First-principles data

## P-4m2 InGaP2(112) [zincblende (110)] on P-4m2 AlGaAs2(112) [zincblende (110)], fit 2
HSE06 hybrid DFT results
remark: not checked against measurements
VBO (InGaP₂ − AlGaAs₂): -0.13 eV
CBO (InGaP₂ − AlGaAs₂): -0.10 eV

## MgO(100) with a Ti₂AlC(0001) overlayer
r2SCAN+rVV10 results
shortest distance across the interface: 2.39 Å
interfacial dipole energy: 2.84 eV